DFT results

With transition-state theory on rev-vdW-DF2//r2SCAN+rVV10, we obtain for the reaction [C5H6O2]H* + Ru(dmpd)2 → [C5H6O2]Ru(dmpd)* + Hdmpd (Ru(dmpd)2 = bis(2,4-dimethylpentadienyl)ruthenium) at a full inhibitor layer of acetylacetone (enol) (bound by Hacac → C5H7O2* + ½ H2; 2.5 per nm²) on clean Ru(0001) (cell footprint 1.57 nm², gas pressure set to 10 Pa) (remark: not checked against measurements; with estimated vibrations) a log10 of the net rate per site in s⁻¹, ignoring competing reactions (150 °C) of -16.7, a log10 of the net rate per site in s⁻¹, ignoring competing reactions (250 °C) of -14.1 and a log10 of the net rate per site in s⁻¹, ignoring competing reactions (350 °C) of -12.2.

Calculations on the CH₂CHCHCH₂O adsorbate on Rh(111) with RPBE//rev-vdW-DF2 (remark: the same calculation in rev-vdW-DF2 missed its lab check) yield a formation energy (against CH4(g), H2O(g) and H2(g)) of 5.31 eV.

Calculations on an O atom (bonded to 2 In and 1 Zn; 3.54 Å from the defect) at an O vacancy (charge 0; the missing O was bonded to 1 Ga and 3 Zn; nearest metals Zn at 1.7 Å, Ga at 1.8 Å, Zn at 2.2 Å, Zn at 3.3 Å and Zn at 3.5 Å) in low-density a-InGaZnO₄ (ρ = 5.53 g/cm³) with LAK on r2SCAN geometries (remark: such values missed their lab check; a learned potential made the glass) yield a quadrupole coupling C_Q of ¹⁷O of 4.35 MHz.

With HSE06, we obtain for the P_N defect in AlN (charge +3, spin 1/2, about C1 symmetry, nucleus: Al with 4 N at 1.87 to 1.91 Å, 4.97 Å from the atom with the most spin) (remark: a lower, rearranged state exists; the isotropic part lacks core polarization) an isotropic ²⁷Al hyperfine coupling a of 7.72 MHz and an axial ²⁷Al hyperfine coupling b (A∥ = a + 2b) of 1.92 MHz.

With r2SCAN-D4//ωB97X-D3(BJ), we obtain for the production of OH⁻ plus ZrF₂ by dissociative attachment of a free electron to vapor-phase ZrF₂(OH) (remark: not checked against measurements; a ground state's spin is unsure) a thermochemical threshold energy at 0 K of 4.01 eV.

Calculations on the etch step (*O)SiF3 + MeOH(g) → *OH + SiF3(OCH3)(g) (MeOH breaking the last Si-O back bond; once the site has reacted with 1 HF) on α-quartz SiO₂(0001) with a silanol number of 9.7 OH/nm² (all geminal) (supercell cross-section 1.44 nm²) with HSE06-D3(BJ)//r2SCAN+rVV10 yield a computed gap of the thin slab with its surface states (before the step) of 7.45 eV, a highest occupied level of the slab (before the step, relative to vacuum) of -9.12 eV, a lowest unoccupied level of the slab (before the step, relative to vacuum) of -1.67 eV, a computed gap of the thin slab with its surface states (at the transition state) of 7.38 eV, a computed gap of the thin slab with its surface states (after the step, with any gaseous product gone) of 7.30 eV and a highest occupied level of the slab (after the step, with any gaseous product gone, relative to vacuum) of -8.53 eV.

With RPBE//r2SCAN+rVV10, we obtain for the reaction Hf* + 4 F* + 2 CH3COOH(g) → Hf vacancy + HfF2(CH3COO)2(g) + 2 HF(g) at a top Hf atom (originally bonded to already come out onto the surface, 6.3 Å from its site, and has 6 F) on fluorine-terminated m-HfO₂(1̄11) with a F surface density of 18.3 nm⁻² (on a reconstructed surface, cell area 1.31 nm²) (remark: r2SCAN+rVV10 missed its lab check on which materials etch; the surface has many rebuilt forms, and lower ones may exist; the surface is metastable, as it has a lower form) an overall reaction energy per atom removed of 1.63 eV.

Calculations on polar orthorhombic (Pca21) Hf0.5Zr0.5O2 with Y on 12.5% of the cation sites, Ce on 6.25% of the cation sites and compensating vacancies on 3.12% of the O sites (stress-free, one quasi-random Hf13Zr13Y4Ce2O62 cell, single domain, axis 1 the long one and 3 along the polarization as counted from fluorite) with PBEsol (remark: not checked against measurements; the polar phase is strongly distorted; a more distorted form of the stress-free polar phase is lower) yield an elastic constant C11 of 329 GPa, an elastic constant C22 of 388 GPa, an elastic constant C33 of 383 GPa, an elastic constant C23 of 137 GPa, an elastic constant C13 of 115 GPa and an elastic constant C12 of 128 GPa.

With PBE0-D3(BJ)//ωB97X-D3(BJ), we obtain for gaseous Mg(NH2)(OiPr) (name: amido(isopropoxo)magnesium) (remark: not checked against measurements) a vertical ionization energy of 8.38 eV, an adiabatic ionization energy of 8.41 eV, an adiabatic electron affinity of 0.45 eV and an anion vertical detachment energy of 1.06 eV.

With r2SCAN, we obtain for a Zn atom (neighbours O at 1.98, 1.98, 1.99 and 2.06 Å; nearest metal Zn at 2.86 Å; 1.88 Å from the defect) at an O vacancy (charge +1; the missing O was bonded to 2 Ga and 2 Zn; nearest metals Ga at 1.8 Å, Zn at 1.9 Å, Ga at 2.4 Å, Zn at 2.4 Å and Ga at 3.5 Å) in amorphous In-Ga-Zn oxide (In:Ga:Zn = 1:3:6) (remark: not checked against measurements; a learned potential made the glass; the isotropic part lacks core polarization; this form is never the stable one in HSE06) an isotropic ⁶⁷Zn hyperfine coupling of 8.6 MHz, a principal ⁶⁷Zn hyperfine value (smallest in size) of 5.8 MHz, a principal ⁶⁷Zn hyperfine value (middle in size) of 8.4 MHz and a principal ⁶⁷Zn hyperfine value (largest in size) of 11.5 MHz.

Calculations on RuO4 adsorbed on clean W(110) (cell footprint 1.13 nm², gas pressure set to 10 Pa) with transition-state theory on rev-vdW-DF2//r2SCAN+rVV10 (remark: this method missed its lab check on desorption; a lower, reacted state exists) yield a log10 of the equilibrium fractional coverage by the intact molecule, ignoring reactions (250 °C) of 0.0.

With r2SCAN+rVV10, we obtain for tetragonal (P42/nmc) ZrO2 with Ti on 37.5% of the cation sites (stress-free, one quasi-random Zr20Ti12O64 cell) (remark: this method missed its lab check; the tetragonal cell is distorted, and is tetragonal only on average) an energy relative to the monoclinic phase of 25.2 meV per formula unit.

Calculations on an O atom (bonded to 2 In, 1 Ga and 1 Zn; 3.92 Å from the defect) at interstitial H (charge +1; as a hydroxyl; nearest metals Ga at 2.5 Å, Ga at 2.5 Å, In at 2.6 Å, Ga at 2.9 Å and Ga at 3.3 Å) in amorphous indium gallium zinc oxide with an atomic ratio of In:Ga:Zn = 1:2:1 with r2SCAN (remark: such values missed their lab check; a learned potential made the glass) yield a quadrupole coupling C_Q of ¹⁷O of 1.80 MHz and a field-gradient asymmetry η of 0.71.

With ωB97M(2)//PBE0-D3(BJ), we obtain for the gas-phase reaction Si(NMe2)3(OiPr) → Si(NMe2)3 + OiPr (remark: not checked against measurements) a bond dissociation enthalpy at 298 K of 519.2 kJ/mol.

With r2SCAN, we obtain for wurtzite AlN with Sr on 8.33% of the cation sites and Ge on 8.33% of the cation sites (stress-free, one quasi-random Al40Sr4Ge4N48 cell, single domain) (remark: not checked against measurements) an elastic constant C11 of 331 GPa, an elastic constant C12 of 124 GPa, an elastic constant C13 of 104 GPa, an elastic constant C33 of 329 GPa and an elastic constant C44 of 98 GPa.

Calculations on tricarbonyl(trimethylenemethane)ruthenium adsorbed on a full inhibitor layer of pivalic acid (bound by tBuCOOH → C5H9O2* + ½ H2; 3.9 per nm²) on clean (100)-oriented TiN surface (simulation cell cross-section 1.78 nm²) with r2SCAN+rVV10 (remark: its electronic state is in doubt; the reference layer relaxed to a lower form) yield a shortest distance from the molecule's C to an inhibitor's H of 2.79 Å, a height of the precursor's Ru above the undisturbed layer's top heavy atom of 3.7 Å and a net Bader charge of the adsorbed molecule of -0.01 e.

Calculations on the reaction Mo(CH2CHCH2)Cp(CO)2(g) + 3 CH3CH(CH3)OH(g) → Mo(s) + 3 CH3C(CH3)O(g) + 8/3 CH3CHCH2(g) + 2 CO(g) with RPBE//rev-vdW-DF2 (remark: this method missed its lab check, putting depositions too far uphill) yield an electronic reaction energy of 1.59 eV, a reaction free energy with each gas at 1 bar (200 °C) of -2.02 eV, a reaction free energy with each gas at 1 bar (300 °C) of -2.69 eV and a reaction free energy with each gas at 1 bar (400 °C) of -3.36 eV.

With transition-state theory on optB88-vdW//r2SCAN+rVV10, we obtain for the reaction Ru(C6H6)(chd) → Ru(C6H6)* + chd (Ru(C6H6)(chd) = (benzene)(1,3-cyclohexadiene)ruthenium) on amorphous Si₃N₄ with surface densities of 4.3 NH₂ and 4.3 NH per nm² (cell footprint 1.16 nm², gas pressure set to 10 Pa) (remark: r2SCAN+rVV10 missed its lab check on sticking probabilities; a lower path may exist; an upper limit; from a constrained structure, not a true saddle; its edge-sharing tetrahedra may be unusually reactive; one patch of a glass that a learned potential made; the slab has a lower form; with estimated vibrations) a log10 of the net rate per site in s⁻¹, ignoring competing reactions (150 °C) of -18.4, a log10 of the net rate per site in s⁻¹, ignoring competing reactions (250 °C) of -15.1, a log10 of the net rate per site in s⁻¹, ignoring competing reactions (350 °C) of -12.7 and a log10 of the net rate per site in s⁻¹, ignoring competing reactions (450 °C) of -11.1.

With r2SCAN, we obtain for an O atom (neighbours Zn at 1.90 Å (which has 4 O), Ga at 1.91 Å (4 O), Ga at 1.93 Å (4 O); 1.77 Å from the defect) at an O vacancy (charge +1; the missing O was bonded to 2 Ga and 1 Zn; nearest metals Ga at 1.7 Å, Ga at 1.7 Å, Zn at 2.6 Å, Ga at 3.3 Å and Zn at 3.5 Å) in amorphous indium gallium zinc oxide with an atomic ratio of In:Ga:Zn = 1:3:2 (remark: not checked against measurements; a learned potential made the glass; this form is never the stable one in HSE06) an isotropic ¹⁷O hyperfine coupling of -88.0 MHz, a principal ¹⁷O hyperfine value (smallest in size) of -77.0 MHz, a principal ¹⁷O hyperfine value (middle in size) of -78.0 MHz and a principal ¹⁷O hyperfine value (largest in size) of -110 MHz.

Calculations on the gas-phase reaction MgClBr → MgCl + Br with a collision-limit estimate on r2SCAN-D4//PBE0-D3(BJ) (remark: not checked against measurements) yield a log10 of an upper bound on the high-pressure rate constant in s⁻¹ (200 °C) of -27.5, a log10 of an upper bound on the high-pressure rate constant in s⁻¹ (300 °C) of -19.9 and a log10 of an upper bound on the high-pressure rate constant in s⁻¹ (400 °C) of -14.5.

With rev-vdW-DF2, we obtain for iPr-amd adsorbed on Ni-terminated δ-Ni2Si(100) (axes b < a < c) (iPr-amd: N,N'-diisopropylacetamidinate) (remark: this method missed its lab check) a formation energy (against CH4(g), NH3(g) and H2(g)) of 4.97 eV.

With r2SCAN+rVV10, we obtain for the removal of one surface atom as SiBr3(g) on initially bare Si0.5Ge0.5(100), with buckled dimers (p(2×2)), after adsorbing 9.8 Br per nm² (1.23 nm^2 surface supercell) (remark: not checked against measurements; a rebuilt layer, which a real surface needn't reach; an upper bound; one random arrangement of the alloy) a removal energy (at the easiest site found, with any ligands taken from the surface) of 1.96 eV.

Calculations on the gas-phase dissociative electron attachment e⁻ + TiCp2Me2 → TiCpMe2 + Cp⁻ with PBE0-D3(BJ)//ωB97X-D3(BJ) (remark: not checked against measurements) yield a thermochemical threshold energy at 0 K of 1.35 eV.

Calculations on substitutional P on one Si site 3.2 Å below the Si-terminated Mo₃Si(110) surface with rev-vdW-DF2 yield a height of P above the clean surface's top atoms of -3.24 Å, a displacement of P from the lattice site of 0.01 Å, a distance from P to the nearest Mo of 2.61 Å, a Bader charge of P of -0.95 e and a largest displacement of a host atom of 0.03 Å.

Calculations on the gas-phase dissociative electron attachment e⁻ + GaH2(OH2) → GaH2⁻ + H2O with B2GP-PLYP-D3(BJ)//ωB97X-D3(BJ) (remark: not checked against measurements) yield a thermochemical threshold energy at 0 K of -0.71 eV.

With r2SCAN + spin-orbit coupling + Boltzmann transport with a constant relaxation time, we obtain for B19 AuCd (structure optimized with r2SCAN, axes chosen so that c > a > b) (remark: the same calculation in r2SCAN missed its lab check on Hall coefficients for a constant mean free path; the mean Hall coefficient's sign depends on the scattering that is assumed) an ordinary weak-field Hall coefficient at 295 K (negative if electron-like) (field along a) of 0.033 ×10⁻¹⁰ m³/C, an ordinary weak-field Hall coefficient at 295 K (negative if electron-like) (field along b) of -0.401 ×10⁻¹⁰ m³/C, an ordinary weak-field Hall coefficient at 295 K (negative if electron-like) (field along c) of 0.003 ×10⁻¹⁰ m³/C and an ordinary weak-field Hall coefficient at 295 K (negative if electron-like) (averaged over directions) of -0.121 ×10⁻¹⁰ m³/C.

Calculations on N₂* on Si-terminated NiSi₂(111) with r2SCAN+rVV10//rev-vdW-DF2 (remark: the same calculation in rev-vdW-DF2 missed its lab check) yield an adsorption energy (negative if bound) of -0.10 eV and a formation energy (against NH3(g) and H2(g)) of 1.89 eV.

With PBEsol ΔSCF on r2SCAN+rVV10 geometries, we obtain for an O atom (bonded to H and P; one of 2 alike) of gaseous butylphosphonic acid (BuPO3H2) (free molecule) a core-level O 1s binding energy (from the vacuum level, calibrated to one measured line) of 539.43 eV and a core-level O 1s binding-energy shift (relative to O bonded to 2 H in gaseous H2O) of -0.47 eV.

Calculations on the surface dissociation step CH₃CH₂CH₂* + * → CH₃CHCH₂* + H* on Al/Rh-terminated RhAl(110) with optB88-vdW//rev-vdW-DF2 (remark: the same calculation in rev-vdW-DF2 missed its lab check) yield an activation barrier from the adsorbed reactant of 0.60 eV.

Calculations on the reaction Ru(EtCp)2 → C14H17Ru* + H* (by C-H scission; Ru(EtCp)2 = bis(ethylcyclopentadienyl)ruthenium) at a full inhibitor layer of hexanethiol (bound by HexSH → C6H13S* + ½ H2; 6.1 per nm²), less one molecule per cell, on bare Cu(111) (1.48 nm² cell) with r2SCAN+rVV10 (remark: not checked against measurements; a higher saddle may lie on the way; an unconfirmed saddle; the inhibitors move aside, over an unknown barrier) yield a transition-state energy (relative to the separated reactants) of 2.19 eV, an activation barrier (from the adsorbed state) of 2.86 eV and a shift of the transition-state energy by the inhibitor (inhibited less uninhibited surface, each at its best site) of 2.24 eV.

With PBE0-D3(BJ)/SMD//B3LYP-D4, we obtain for OH⁻-induced Ge–Ge cleavage of Ge(GeH₃)F₂-GeH₃ in water (cluster model for Ge) (associative pathway, 3 additional explicit waters, etchant concentration 1 mol/L) (remark: this method missed its lab check) a Gibbs energy of the reactant complex relative to the separated reactants (25 °C) of 38.1 kJ/mol, a Gibbs energy of the first intermediate relative to the separated reactants (adduct, 25 °C) of -33.1 kJ/mol, a Gibbs energy of the second intermediate relative to the separated reactants (with the bond broken and a new group on the center, 25 °C) of 57.1 kJ/mol, a Gibbs energy of the third transition state relative to the separated reactants (H transfer, 25 °C) of 63.4 kJ/mol and a Gibbs energy of the product complex relative to the separated reactants (25 °C) of -34.5 kJ/mol.

Calculations on In-doped monoclinic HfO₂ (P21/c) with In on 6.25% of cation sites and charge-compensating vacancies on 1.56% of O sites (polar-phase (111) in-plane lattice, ε∥ = 0%, this phase in its lowest-energy epitaxial orientation, single quasirandom Hf₃₀In₂O₆₃ supercell) with r2SCAN (remark: not checked against measurements) yield a mean static permittivity (at fixed strain) of 25.0, a static permittivity normal to the film (at fixed strain, with its long axis at about 55° to the film's normal, its twofold axis at about 55° to the film's normal and the normal within its acute angle) of 20.9, a mean optical permittivity of 4.50, a lowest principal static permittivity (at fixed strain) of 15.4, a middle principal static permittivity (at fixed strain) of 22.7 and a highest principal static permittivity (at fixed strain) of 36.8.